Calculated properties

crystal  symmetry  case  method  remark  isotropic part of the ¹⁷O hyperfine tensor [MHz]  anisotropic ¹⁷O hyperfine coupling constant b (A∥ = a + 2b) [MHz]  nuclear quadrupole coupling constant of ¹⁷O [MHz]  Voronoi spin population of the atom [electrons]
o-hafnium dioxide  Pca2₁  pair made of an O self-interstitial and an O self-interstitial (Oᵢ–Oᵢ), charge -1, spin 1/2, about C1 symmetry, nucleus: O with 3 Hf at 2.03 to 2.29 Å, 4.03 Å from the atom with the most spin  PBEsol on HSE06 geometries  this charge is never the stable one; the electron may be partly the host's own  -3.37  -6.83  1.65  0.042